Calculated properties

Calculations on TaW₂S₄Te₂ (space group #8) with LDA yield a near-Fermi-level density of states (DOS, window half-width ≈ 0.4 eV) of 0.366 states/eV per atom. With LDA+SOC, we obtain for the Ra₂Sn (111) surface (space group #225) (film thickness 19.6 Å) a WF of 2.30 eV. Calculations on the V₄MnAl (110) surface (space group #123) (film thickness 4.2 Å) with HSE06 (remark: doubtful: it includes the strain energy of another functional's geometry) yield a surface energy γ of 2.49 J/m^2. Calculations on a neutral W-on-Hf antisite in HfW2C2 (space group R-3m) (35-atom cell) with r2SCAN yield a near-Fermi-level density of states (DOS, window half-width ≈ 0.4 eV) of 0.417 states/eV per atom. Calculations on a neutral Hf vacancy (V_Hf) (site 2 of 3) in a sheet of ordered Hf₀.₇₅Ti₀.₂₅S₁.₂₅Se₀.₇₅ (simulation box of 36 atoms) with HSE06 (remark: doubtful) yield a CBM depth below vacuum of 4.90 eV. With r2SCAN, we obtain for a neutral Ba vacancy (V_Ba) in BaNpP₂O₈ (space group #15) (simulation box of 48 atoms) a net spin magnetic moment per cell of 10 Bohr magnetons and a largest on-site spin moment of 2.701 Bohr magnetons. Calculations on BaInGaO₄ (space group #74) with MACE-MPA-0 (machine-learned potential) (remark: doubtful: the cell and its end members may not have kept one structure) yield an excess enthalpy over a mechanical mixture of Fd3̄m BaIn₂O₄ and Fd3̄m BaGa₂O₄ of 5.149 meV/atom. Calculations on a neutral O vacancy (V_O) (4-fold site) in SrTcO₃ (space group #74) (simulation box of 30 atoms) with vdW-DF-cx yield a near-Fermi-level density of states (DOS, window half-width ≈ 0.4 eV) of 0.555 states/eV per atom. Calculations on a neutral O vacancy (V_O) (site 2 of 3) in KLaFe₂O₆ (space group #123) (simulation box of 40 atoms) with r2SCAN+rVV10 yield a near-Fermi-level density of states (DOS, window half-width ≈ 0.4 eV) of 0.189 states/eV per atom, a spin polarization P close to the Fermi level of 1.91 %, a net spin magnetic moment per cell of 33.74 Bohr magnetons and a largest on-site spin moment of 3.586 Bohr magnetons. Calculations on PtIn5 (space group Fmmm) with PBEsol yield a near-Fermi-level density of states (DOS, window half-width ≈ 0.4 eV) of 0.257 states/eV per atom. Calculations on the Fe₃Ge₂ (101̄1) surface (space group #166) (film thickness 16.7 Å) with r2SCAN yield a magnetic moment of 1.41 μB per atom. With r2SCAN, we obtain for the LaPb (001) surface (space group #141) (film thickness 11.0 Å) a near-Fermi-level density of states (DOS, window half-width ≈ 0.2 eV) of 0.782 states/eV per atom. With PBEsol+SOC, we obtain for LaCe3In2Ge4 (space group Amm2) a magnetic moment of 0.19 μB per atom. Calculations on the HfPt₂Cu (100) surface (space group #139) (film thickness 4.0 Å) with PBEsol yield a surface energy γ of 2.38 J/m^2. Calculations on ordered MgGeP₀.₅Sb₀.₅As (space group #5) with PBEsol yield a polycrystalline P-wave velocity of 4.615 km/s, a speed of sound (shear waves, polycrystal) of 2.395 km/s and a θD from elastic constants of 271.6 K. With r2SCAN, we obtain for Sc₅GaN₆ (space group #12) (remark: doubtful) an electron band mass of 0.32 m_e. With PBEsol+DMFT, we obtain for Pd₃Ni₇ (space group #187) a maximum PM-phase persistent d-shell moment of 0.538 Bohr magnetons and a largest equal-time local magnetic moment of any d shell of 1.058 Bohr magnetons. Calculations on the Ir₃Rh (100) surface (space group #139) (film thickness 5.7 Å) with r2SCAN+rVV10 yield a surface energy γ of 3.46 J/m^2. Calculations on Ta₅Fe (space group #123) with AM05 yield a near-Fermi-level density of states (DOS, window half-width ≈ 0.2 eV) of 0.848 states/eV per atom, a spin polarization P close to the Fermi level of 5.91 % and a largest on-site spin moment of 0.810 Bohr magnetons. Calculations on As at the Se position (As_Se) (next to 3 Ba, 1 Ca and 2 Sn) in Ba₂CaSnSe₄ (space group #10) (1 of 16 replaced) with HSE06 yield a calculated width of the largest electronic gap close to EF of 1.503 eV, a calculated occupied-unoccupied gap of 0.220 eV, a net spin magnetic moment per cell of 1 Bohr magnetons and a largest on-site spin moment of 0.200 Bohr magnetons. Calculations on Mn substituting for Sn in ZnSnSb2 (space group I-42d) (10% Mn) with r2SCAN yield a unit-cell parameter a of 6.291 Å, a c-axis length of 12.60 Å, a ⟨d⟩ from the doped site to its 4 NNs of 2.693 Å and a ΔV/V (per-atom volumes) of -1.189 %. With OFR2, we obtain for Pt₃In (space group #139) (remark: doubtful: it includes the strain energy of another functional's geometry) a heat of formation of -0.32 eV/atom. Calculations on a sheet of Hf3S2SeTe3 (space group R3) (1 layer) with HSE06+D3(BJ) (remark: doubtful: this k-mesh is coarse for a metal) yield an ionization potential (IP) of 5.05 eV. With HISS, we obtain for a neutral Al vacancy (V_Al) (site 1 of 2) in In₂Al₂N₃P (space group #156) (simulation box of 32 atoms) a near-Fermi-level density of states (DOS, window half-width ≈ 0.4 eV) of 0.145 states/eV per atom.